First-principles data

Within r2SCAN, Al₄GaLa₃O₁₄Sn [C2] is found to have an energy of mixing from La3Ga5SnO14 and La3Al5SnO14 in the P321 structure of -0.814 meV/atom.

Within r2SCANh, AlGa₄La₃O₁₄Sn [P3] (remark: doubtful: it includes the strain energy of another functional's geometry) is found to have an energy of mixing from La3Ga5SnO14 and La3Al5SnO14 in the P321 structure of -1.527 meV/atom.

La3Al3Ga2SnO14 [P321] was studied in PBEsol, where its energy of mixing from La3Ga5SnO14 and La3Al5SnO14 in the P321 structure equals 3.700 meV/atom.